DFT results

crystal  space group  system  functional  remark  result
Ge4SeS3  P-1  interstitial C, an ordered alloy  r²SCAN+rVV10 with HSE06 band edges  a lower state may be missing; a charge may not be stable; such peaks were too low in GaN  emission peak energy for radiative electron capture in charge state -1 0.85 eV
rutile GeO2  P42/mnm  Ir on Ge's site  r²SCAN with HSE06 band edges  such peaks were too low in GaN  emission peak energy for radiative electron capture in charge state +1 1.43 eV